First-principles data

Compound, Symmetry, Case, Theory, Result
rhombohedral ordered Sn0.3Ge0.7, "R3m, rhombohedral", +1.5% biaxial strain in the (0001) plane, GGA-PBE, calculated band gap 0.00 eV
tetragonal ordered Sn0.5Ge0.5O2, "I-4m2, tetragonal", -1.2% uniaxial strain along [001], GW (G0W0@PBE), calculated smallest direct gap 3.236 eV
tetragonal In2ZnF4, "I4/mmm, tetragonal", -, GGA-PBEsol, volume 16.3 Å³ per atom
cubic PbRuO3, "Pm-3m, cubic", -, GGA-PBE, density of states at the Fermi level 0.455 states/eV per atom; spin polarisation near the Fermi level -12.49 %; largest spin moment on one atom 1.275 μB